Relaxed structures from a DFT study of V on Al's site at the threading mixed (a+c) dislocation in AlN (P63mc)

They can include metastable forms and reference structures, such as a clean host or a free molecule. Learned potentials proposed many of the starting structures, and made any amorphous part.

The defect in the dipole's cell (Al335N336V, charge +2), relaxed in r2SCAN:
672
Lattice="18.421 -18.8895 1.8583 18.7425 18.8895 -2.6399 0 0 9.9566" pbc="T T T"
N 13.533 11.802 -1.654
N 22.892 11.659 -1.552
N 16.706 11.742 -1.45
Al 27.474 7.257 -1.425
N 19.831 11.697 -1.422
Al 25.93 9.868 -1.282
N 21.557 14.378 -1.281
N 15.297 14.504 -1.327
N 18.471 14.416 -1.236
Al 26.061 4.59 -1.056
Al 24.428 7.217 -1.089
Al 13.497 9.932 -1.13
Al 15.113 7.195 -0.989
Al 22.872 9.877 -1.006
Al 24.458 12.529 -1.028
N 20.385 17.098 -0.97
N 17.3 17.15 -0.952
Al 18.261 7.21 -0.881
Al 21.365 7.203 -0.913
Al 16.658 9.913 -0.928
Al 19.788 9.893 -0.889
Al 15.144 12.648 -0.905
Al 27.921 2.035 -0.757
Al 16.836 4.51 -0.795
Al 19.957 4.517 -0.77
Al 23.032 4.525 -0.847
Al 18.307 12.596 -0.782
Al 21.408 12.571 -0.823
Al 24.845 1.864 -0.677
Al 34.495 0.975 -0.629
Al 31.396 1.225 -0.646
Al 18.681 1.817 -0.58
Al 21.767 1.822 -0.605
Al 16.976 15.332 -0.585
Al 20.078 15.284 -0.57
Al 23.57 -0.872 -0.39
Al 26.632 -0.778 -0.439
N 31.917 4.729 -0.337
Al 18.909 18.009 -0.265
Al 9.44 0.452 -0.071
Al 33.421 3.704 -0.099
N 30.283 -4.264 0.032
Al 28.549 -3.397 -0.03
N 7.097 4.417 -0.01
Al 6.551 0.779 0.055
Al 3.495 0.868 0.065
Al 27.173 -6.242 0.189
Al 13.177 -3.681 0.224
N 28.947 4.713 0.292
N 8.839 7.107 0.314
Al 5.431 3.538 0.391
N 10.376 4.271 0.485
N 27.42 7.279 0.456
N 10.412 9.934 0.486
Al 30.339 -6.112 0.58
N 8.715 -4.661 0.621
Al 8.621 3.431 0.606
Al 30.553 4.077 0.641
N 25.887 9.895 0.603
Al 11.764 -6.365 0.695
Al 7.196 6.207 0.707
N 11.966 7.117 0.668
N 7.168 -7.269 0.779
N 26.047 4.572 0.825
N 24.407 7.218 0.797
N 13.53 9.922 0.788
N 32.628 -1.584 0.949
Al 28.999 6.466 0.867
N 15.131 7.183 0.923
N 22.846 9.892 0.886
N 24.406 12.568 0.859
Al 10.252 -9.009 0.961
Al 10.269 -3.865 0.984
N 13.681 4.409 0.969
N 23.047 4.509 1.046
N 18.271 7.204 1.023
N 21.364 7.2 0.982
Al 27.461 9.036 1.028
N 16.667 9.917 0.98
N 19.779 9.903 1.01
N 15.165 12.665 1.013
N 28.031 1.983 1.137
N 16.86 4.49 1.112
N 19.979 4.502 1.13
Al 10.362 6.119 1.053
N 18.291 12.618 1.121
N 21.371 12.599 1.074
Al 8.741 -6.407 1.19
N 5.817 -4.571 1.159
Al 32.26 -3.394 1.157
N 24.901 1.832 1.224
Al 11.937 8.959 1.219
N 29.581 -0.841 1.309
N 34.5 1.018 1.274
N 31.402 1.31 1.265
N 12.504 1.61 1.329
N 15.611 1.76 1.314
N 18.71 1.798 1.323
N 21.805 1.801 1.296
Al 25.972 6.365 1.298
N 20.028 15.322 1.33
N 16.953 15.36 1.321
Al 27.612 3.782 1.367
Al 13.558 6.249 1.429
Al 24.404 8.995 1.363
Al 13.566 11.71 1.403
N 7.792 -1.965 1.493
N 20.524 -0.907 1.528
N 23.605 -0.894 1.511
N 26.659 -0.808 1.493
Al 12.163 3.435 1.545
Al 22.924 6.31 1.54
Al 15.09 8.998 1.479
Al 22.91 11.656 1.537
N 4.722 -1.833 1.603
N 11.32 -1.331 1.628
N 14.354 -0.996 1.63
N 17.44 -0.92 1.565
Al 34.272 -0.808 1.63
Al 24.611 3.645 1.637
Al 16.72 6.304 1.604
Al 19.841 6.308 1.636
Al 18.229 9.003 1.591
Al 21.333 8.989 1.553
Al 16.715 11.707 1.619
N 18.859 18.051 1.633
N 22.321 -14.388 1.713
N 19.203 -14.342 1.726
Al 7.38 -3.745 1.72
N 19.236 -3.614 1.749
N 22.32 -3.615 1.729
Al 15.324 3.578 1.72
Al 19.837 11.682 1.657
Al 15.377 14.435 1.747
N 25.397 -3.592 1.787
N 28.285 -3.303 1.824
Al 31.301 -0.514 1.792
N 9.413 0.486 1.791
Al 18.453 3.61 1.776
Al 21.549 3.612 1.75
N 33.369 3.755 1.77
Al 18.478 14.385 1.841
Al 21.553 14.356 1.804
N 16.152 -14.275 1.879
N 20.93 -11.689 1.871
N 24.08 -11.735 1.935
N 22.548 -9.023 1.935
N 20.936 -6.318 1.873
N 24.058 -6.323 1.917
N 16.172 -3.634 1.856
N 6.559 0.821 1.944
Al 23.383 0.927 1.934
Al 26.52 1.065 1.875
Al 18.841 -17.982 1.951
N 17.834 -11.647 1.964
N 19.429 -8.994 1.953
N 17.842 -6.308 1.953
Al 4.394 -3.641 1.978
Al 14.129 0.832 2.008
N 3.51 0.897 1.963
Al 17.199 0.896 1.989
Al 20.286 0.907 1.972
Al 33.049 1.968 2.033
N 16.345 -8.976 2.118
N 25.696 -9.024 2.065
N 27.212 -6.243 2.105
N 13.151 -3.758 2.091
Al 29.753 1.89 2.07
Al 17.305 17.118 2.128
Al 20.372 17.072 2.107
Al 20.732 -15.297 2.215
N 14.78 -11.592 2.224
N 14.778 -6.34 2.173
Al 19.012 -1.803 2.204
Al 22.088 -1.798 2.178
Al 25.15 -1.773 2.188
V 28.245 -1.616 2.152
Al 11.173 0.522 2.176
Al 17.666 -15.261 2.294
Al 15.945 -1.825 2.277
Al 9.487 -1.488 2.331
Al 6.343 -1.016 2.277
Al 3.244 -0.923 2.337
N 5.452 3.575 2.298
Al 19.373 -12.582 2.447
Al 22.473 -12.618 2.426
N 13.269 -8.967 2.433
Al 17.733 -4.506 2.446
Al 20.794 -4.509 2.373
Al 23.879 -4.507 2.398
Al 12.899 -1.968 2.389
N 30.388 3.693 2.399
Al 20.98 -9.906 2.509
Al 19.4 -7.202 2.518
Al 22.496 -7.219 2.493
N 30.447 -6.136 2.526
Al 26.975 -4.427 2.54
N 8.637 3.44 2.497
Al 16.322 -12.534 2.628
N 11.73 -11.583 2.649
Al 17.899 -9.879 2.609
Al 24.102 -9.934 2.56
Al 25.635 -7.203 2.603
N 11.714 -6.339 2.574
Al 14.716 -4.549 2.644
N 7.225 6.229 2.617
Al 16.343 -7.199 2.682
Al 8.193 1.594 2.651
Al 5.112 1.744 2.658
Al 2.032 1.802 2.663
N 28.958 6.367 2.747
Al 27.245 -9.948 2.765
N 10.202 -8.988 2.842
N 10.142 -3.655 2.756
Al 31.971 4.583 2.789
Al 14.845 -9.839 2.864
Al 28.798 -7.116 2.895
N 27.422 8.989 2.91
Al 13.319 -12.432 3.015
Al 13.295 -7.199 2.997
N 32.28 -3.437 3.048
N 10.419 6.126 2.976
N 8.685 -6.356 3.069
Al 11.701 -4.548 3.09
Al 7.1 4.375 3.053
N 11.975 8.96 3.137
Al 11.789 -9.832 3.248
N 27.533 3.67 3.242
N 25.931 6.313 3.184
Al 30.842 -4.523 3.348
N 13.586 6.241 3.34
N 24.371 8.97 3.251
N 13.559 11.771 3.317
Al 10.261 -7.236 3.437
N 12.143 3.449 3.437
Al 29.071 4.651 3.442
N 22.891 6.28 3.434
Al 8.807 7.084 3.374
N 15.101 9.01 3.389
N 21.315 8.981 3.449
N 22.893 11.659 3.426
N 34.235 -0.77 3.523
N 24.559 3.592 3.528
N 16.715 6.295 3.509
N 19.819 6.291 3.535
N 18.225 9.007 3.494
Al 10.379 9.897 3.545
N 16.716 11.734 3.525
N 7.279 -3.66 3.586
N 15.303 3.559 3.627
N 21.509 3.577 3.649
Al 10.419 4.292 3.57
Al 27.477 7.253 3.557
N 19.834 11.695 3.556
Al 8.834 -4.618 3.739
N 31.303 -0.55 3.652
N 18.423 3.584 3.68
Al 11.948 7.115 3.73
Al 25.932 9.867 3.698
N 18.478 14.416 3.745
N 21.559 14.377 3.698
N 15.331 14.49 3.653
N 23.341 0.881 3.835
N 26.454 0.962 3.771
N 18.852 -17.951 3.852
Al 7.215 -7.245 3.878
N 4.324 -3.595 3.87
N 14.103 0.798 3.904
N 17.167 0.862 3.888
N 20.248 0.871 3.873
N 29.592 1.377 3.85
N 33.032 2.037 3.918
Al 26.065 4.589 3.927
Al 24.43 7.216 3.89
Al 13.508 9.911 3.863
N 28.277 -1.676 4.015
Al 32.665 -1.654 4.021
Al 13.657 4.447 4.031
Al 15.116 7.19 3.992
Al 22.873 9.877 3.973
Al 24.459 12.528 3.951
N 17.304 17.15 4.031
N 20.387 17.098 4.009
N 20.743 -15.27 4.117
N 18.979 -1.837 4.103
N 22.068 -1.833 4.08
N 25.169 -1.796 4.083
N 11.154 0.553 4.051
Al 23.034 4.524 4.132
Al 18.263 7.208 4.098
Al 21.367 7.202 4.065
Al 16.664 9.907 4.053
Al 19.79 9.892 4.09
Al 15.161 12.636 4.083
N 17.658 -15.233 4.19
N 15.907 -1.865 4.173
N 9.43 -1.383 4.234
N 6.283 -0.96 4.18
N 3.185 -0.876 4.237
Al 27.901 2.041 4.23
Al 16.837 4.508 4.184
Al 19.959 4.516 4.208
Al 18.312 12.594 4.198
Al 21.409 12.571 4.156
N 19.366 -12.564 4.344
N 22.484 -12.593 4.329
Al 5.834 -4.592 4.258
N 17.696 -4.537 4.34
N 20.783 -4.531 4.273
N 23.919 -4.517 4.306
N 12.881 -2.024 4.267
Al 24.847 1.86 4.302
N 20.975 -9.896 4.409
N 19.377 -7.212 4.415
N 22.497 -7.219 4.397
Al 29.6 -0.463 4.439
Al 34.51 0.979 4.351
Al 31.464 1.208 4.38
Al 12.504 1.674 4.4
Al 15.592 1.789 4.388
Al 18.682 1.816 4.398
Al 21.769 1.82 4.373
Al 16.982 15.329 4.407
Al 20.08 15.284 4.41
N 16.289 -12.524 4.516
N 17.873 -9.877 4.502
N 24.116 -9.922 4.467
N 25.661 -7.202 4.516
N 14.655 -4.588 4.528
N 27.135 -4.433 4.451
N 8.142 1.659 4.542
Al 17.378 -17.043 4.579
N 16.298 -7.221 4.571
Al 7.74 -2.04 4.593
Al 17.421 -0.897 4.643
Al 20.499 -0.891 4.607
Al 23.575 -0.874 4.593
Al 26.626 -0.776 4.577
N 1.983 1.844 4.561
N 5.068 1.792 4.557
N 31.841 4.648 4.645
N 27.276 -9.951 4.681
Al 4.697 -1.865 4.682
Al 11.292 -1.211 4.724
Al 14.339 -0.954 4.707
Al 18.911 18.009 4.716
Al 19.242 -14.373 4.808
Al 22.344 -14.417 4.787
N 14.793 -9.871 4.751
N 28.843 -7.132 4.811
Al 19.224 -3.599 4.829
Al 22.313 -3.601 4.807
N 13.235 -12.529 4.895
Al 20.943 -11.701 4.949
N 13.236 -7.235 4.881
Al 16.17 -3.609 4.942
Al 25.44 -3.561 4.872
Al 9.441 0.452 4.907
Al 33.408 3.697 4.886
Al 16.206 -14.319 4.97
Al 24.074 -11.75 5.004
Al 19.436 -8.993 5.034
Al 22.54 -9.021 5.01
Al 17.844 -6.298 5.037
Al 20.926 -6.308 4.95
Al 24.04 -6.311 4.99
N 11.616 -4.631 4.959
Al 6.553 0.78 5.034
Al 3.498 0.869 5.043
N 7.096 4.417 4.968
Al 17.865 -11.663 5.05
N 11.739 -9.877 5.129
Al 25.672 -9.032 5.134
N 30.46 -4.329 5.102
Al 28.686 -3.559 5.14
Al 16.366 -8.981 5.209
Al 27.186 -6.264 5.176
Al 13.177 -3.682 5.203
Al 14.819 -11.637 5.326
N 10.203 -7.275 5.316
Al 14.797 -6.32 5.268
N 28.967 4.652 5.298
N 8.837 7.104 5.292
Al 5.431 3.538 5.369
N 27.429 7.259 5.434
Al 13.31 -8.979 5.529
N 10.377 4.271 5.464
N 10.408 9.92 5.461
Al 30.372 -6.21 5.623
N 8.715 -4.662 5.599
Al 8.621 3.431 5.584
N 11.967 7.117 5.647
N 25.891 9.888 5.581
Al 11.786 -11.614 5.75
Al 11.764 -6.367 5.674
Al 30.53 3.898 5.715
Al 7.195 6.206 5.686
N 7.169 -7.27 5.758
N 26.053 4.56 5.807
Al 29.006 6.425 5.849
N 24.411 7.213 5.776
N 13.525 9.937 5.776
N 24.407 12.565 5.838
Al 10.254 -9.011 5.941
N 32.641 -1.606 5.918
N 13.681 4.409 5.948
N 15.13 7.187 5.904
N 22.847 9.891 5.864
Al 10.269 -3.866 5.963
N 23.047 4.507 6.024
Al 10.362 6.119 6.032
N 18.272 7.205 6.001
N 21.365 7.2 5.96
Al 27.465 9.021 6.005
N 16.667 9.919 5.959
N 19.779 9.903 5.989
N 15.159 12.661 5.988
N 5.818 -4.572 6.138
N 27.951 1.952 6.101
N 16.859 4.491 6.091
N 19.979 4.503 6.108
N 18.287 12.618 6.099
N 21.37 12.598 6.052
Al 8.742 -6.407 6.169
Al 32.287 -3.424 6.151
N 24.884 1.823 6.201
Al 11.937 8.962 6.2
N 29.55 -0.555 6.299
N 34.498 1.028 6.256
N 31.447 1.336 6.254
N 12.504 1.61 6.307
N 15.611 1.76 6.292
N 18.708 1.798 6.301
N 21.799 1.8 6.274
Al 25.976 6.355 6.276
Al 24.405 8.991 6.341
N 20.017 15.32 6.31
N 16.915 15.352 6.308
Al 27.608 3.746 6.369
Al 13.558 6.251 6.408
Al 13.532 11.759 6.389
N 17.329 -16.999 6.476
N 7.792 -1.965 6.472
N 17.441 -0.92 6.543
N 20.526 -0.909 6.507
N 23.607 -0.899 6.491
N 26.664 -0.831 6.456
Al 12.163 3.436 6.523
Al 22.925 6.308 6.518
Al 15.085 9.009 6.458
Al 21.333 8.989 6.531
Al 22.91 11.655 6.515
N 4.723 -1.833 6.582
N 11.32 -1.332 6.606
N 14.354 -0.997 6.608
Al 34.274 -0.804 6.61
Al 24.609 3.637 6.615
Al 16.719 6.307 6.583
Al 19.841 6.308 6.614
Al 18.227 9.006 6.57
Al 16.705 11.713 6.597
Al 19.834 11.683 6.636
N 18.851 18.049 6.612
N 22.32 -14.387 6.691
N 19.199 -14.342 6.704
Al 7.381 -3.745 6.699
N 19.241 -3.616 6.727
N 22.338 -3.617 6.708
Al 15.324 3.578 6.698
Al 21.548 3.611 6.728
Al 15.288 14.438 6.714
N 20.928 -11.688 6.849
N 16.173 -3.636 6.835
N 25.465 -3.591 6.769
Al 31.314 -0.544 6.75
N 9.414 0.485 6.769
Al 18.453 3.61 6.754
N 33.377 3.776 6.753
Al 18.456 14.386 6.818
Al 21.546 14.356 6.782
Al 18.847 -17.98 6.931
N 16.136 -14.28 6.856
N 17.827 -11.65 6.942
N 24.079 -11.735 6.913
N 19.426 -8.995 6.931
N 22.547 -9.021 6.913
N 17.84 -6.312 6.931
N 20.938 -6.319 6.85
N 24.064 -6.323 6.894
N 6.56 0.821 6.923
N 3.511 0.897 6.941
Al 23.374 0.921 6.913
Al 26.478 1.009 6.858
Al 29.594 1.383 6.895
N 25.694 -9.027 7.044
Al 4.395 -3.642 6.957
N 28.635 -3.481 7.002
Al 14.129 0.831 6.987
Al 17.199 0.895 6.967
Al 20.283 0.905 6.95
Al 33.049 1.993 7.037
N 16.337 -8.985 7.097
N 27.215 -6.268 7.08
N 13.151 -3.759 7.07
Al 28.269 -1.63 7.135
Al 17.291 17.115 7.102
Al 20.366 17.071 7.085
Al 20.731 -15.296 7.193
N 14.757 -11.619 7.208
N 14.776 -6.343 7.152
Al 19.014 -1.804 7.182
Al 22.093 -1.801 7.157
Al 25.179 -1.763 7.161
Al 11.174 0.522 7.154
Al 17.661 -15.259 7.272
Al 15.946 -1.826 7.256
Al 9.487 -1.488 7.309
Al 6.343 -1.016 7.256
Al 3.245 -0.923 7.316
N 5.452 3.575 7.276
Al 19.37 -12.582 7.425
Al 22.472 -12.618 7.404
N 13.263 -8.975 7.411
Al 17.735 -4.508 7.424
Al 20.804 -4.51 7.35
Al 23.913 -4.503 7.372
Al 12.9 -1.969 7.367
Al 20.979 -9.905 7.487
Al 24.101 -9.934 7.538
Al 19.4 -7.202 7.497
Al 22.499 -7.216 7.472
N 30.412 -6.158 7.517
Al 27.072 -4.43 7.515
N 8.637 3.44 7.475
N 30.412 3.713 7.484
Al 16.314 -12.539 7.609
N 11.72 -11.599 7.626
Al 17.897 -9.881 7.588
Al 25.637 -7.203 7.586
N 11.713 -6.342 7.553
Al 14.716 -4.552 7.622
Al 8.194 1.594 7.63
Al 5.113 1.744 7.637
Al 2.032 1.802 7.641
N 7.225 6.228 7.595
Al 27.242 -9.952 7.744
Al 16.341 -7.204 7.66
N 10.141 -3.658 7.736
N 28.952 6.382 7.724
Al 14.836 -9.855 7.842
N 10.203 -8.994 7.821
Al 31.969 4.622 7.764
Al 28.787 -7.135 7.884
N 27.419 8.993 7.887
Al 13.287 -12.485 7.992
Al 13.294 -7.205 7.975
N 8.685 -6.359 8.048
N 32.18 -3.457 8.016
Al 7.101 4.375 8.031
N 10.418 6.127 7.954
Al 11.7 -4.551 8.069
Al 30.462 -4.333 8.111
N 11.969 8.964 8.116
Al 11.786 -9.846 8.228
N 27.523 3.665 8.233
N 25.929 6.315 8.162
N 24.37 8.971 8.23
N 13.584 6.243 8.318
Al 10.26 -7.241 8.415
N 12.143 3.449 8.415
Al 29.064 4.651 8.387
N 22.889 6.281 8.412
Al 8.807 7.086 8.353
N 15.094 9.02 8.367
N 21.313 8.982 8.427
N 34.22 -0.774 8.5
N 24.553 3.594 8.506
Al 10.419 4.293 8.548
N 16.713 6.298 8.487
N 19.818 6.292 8.514
N 18.221 9.01 8.472
Al 10.375 9.908 8.524
N 7.278 -3.661 8.564
N 31.294 -0.561 8.617
N 15.302 3.56 8.605
N 21.506 3.578 8.627
Al 8.833 -4.62 8.717
N 18.421 3.586 8.658
Al 11.947 7.118 8.707
N 18.853 -17.95 8.832
N 4.32 -3.596 8.848
N 23.337 0.884 8.816
N 26.445 0.969 8.766
N 29.543 1.292 8.781
Al 7.216 -7.249 8.856
N 14.103 0.798 8.882
N 17.166 0.863 8.866
N 20.246 0.872 8.851
N 33.012 2.041 8.92
N 28.213 -1.654 9.014
Al 32.643 -1.668 8.992
N 11.154 0.553 9.029
Al 13.656 4.448 9.008
N 20.744 -15.27 9.095
N 18.976 -1.837 9.081
N 22.062 -1.831 9.059
N 25.155 -1.792 9.069
N 17.66 -15.23 9.167
Al 5.832 -4.593 9.236
N 20.775 -4.531 9.249
N 12.881 -2.023 9.245
N 15.906 -1.864 9.151
N 9.429 -1.384 9.212
N 6.282 -0.961 9.158
N 3.182 -0.877 9.216
N 19.368 -12.563 9.321
N 22.484 -12.594 9.307
N 17.694 -4.536 9.317
N 23.895 -4.521 9.275
N 20.975 -9.896 9.387
N 24.115 -9.924 9.446
N 19.377 -7.211 9.393
N 22.493 -7.221 9.375
N 27.057 -4.448 9.413
Al 29.58 -0.525 9.391
Al 12.504 1.674 9.378
Al 15.591 1.79 9.366
N 16.296 -12.516 9.494
N 17.875 -9.874 9.48
N 16.299 -7.216 9.548
N 25.652 -7.205 9.499
N 14.655 -4.587 9.506
N 8.141 1.659 9.521
N 1.979 1.843 9.54
N 5.067 1.792 9.535
Al 17.377 -17.04 9.559
Al 7.739 -2.04 9.571
Al 17.419 -0.896 9.621
Al 20.496 -0.889 9.584
N 27.275 -9.951 9.661
N 14.798 -9.859 9.726
Al 4.695 -1.865 9.66
Al 11.292 -1.211 9.702
Al 14.338 -0.954 9.684
Al 19.245 -14.372 9.786
Al 22.345 -14.417 9.765
N 28.821 -7.13 9.8
Al 19.221 -3.598 9.806
Al 22.302 -3.601 9.781
Al 25.409 -3.569 9.835
N 13.246 -12.497 9.867
Al 20.945 -11.701 9.927
N 13.237 -7.232 9.859
Al 20.924 -6.307 9.928
N 11.617 -4.63 9.937
Al 16.169 -3.608 9.92
Al 16.213 -14.31 9.951
Al 17.87 -11.659 10.029
Al 24.074 -11.75 9.982
Al 19.438 -8.992 10.012
Al 22.539 -9.021 9.987
Al 17.845 -6.296 10.015
Al 24.034 -6.31 9.965
N 11.739 -9.871 10.108
Al 25.671 -9.031 10.11
Al 16.369 -8.975 10.185
Al 14.798 -6.318 10.245
Al 14.825 -11.622 10.296
N 10.202 -7.273 10.294
Al 13.311 -8.976 10.505
Al 11.786 -11.61 10.723
N 17.32 -17.001 11.456
